Computed values

Task: estimate the r2SCAN+SOC result for TaMo (C2/m, no. 12) (remark: doubtful: it includes the strain energy of another functional's geometry).
Answer: formation energy per atom -0.17 eV atom⁻¹